Calculated properties

Formula	Symmetry	Case	Method	Result
CuCdGaS3	Cm	-	r2SCAN	volume per atom 20.7 Å³ per atom
SnGa4Sb2Se	I-4	-	r2SCAN+rVV10	bulk elastic modulus 53 GPa
Au5Tl	P6/mmm	(10-11) surface	r2SCAN	γ_surf 0.73 J m⁻²
PdNiGe	P4/nmm	-	r2SCAN+DMFT at 600 K with a fixed double counting, paramagnetic	calculated paramagnetic-phase band gap from dynamical mean-field theory 0.0 eV; DMFT mass enhancement 1/Z 1.13; γ_DMFT per f.u. 1.2 mJ/(mol K²); instantaneous on-site magnetic moment m_inst (DMFT) 0.964 μ_B; local magnetic moment at long times in dynamical mean-field theory 0.03 μ_B
Fe3Ta2Ge	P63/mmc	-	r2SCAN	shear modulus of elasticity 105 GPa; Young's modulus E 266 GPa
Pr2Mn3CoGe4	P-4m2	-	r2SCAN	volume per atom 18.6 Å³ per atom
AlGaO3	R32	-	r2SCAN	total magnetic moment per atom 0.00 μB/atom
CaTeF6	Fm-3m	-	r2SCAN	shear modulus of elasticity 21 GPa; Young's modulus E 57 GPa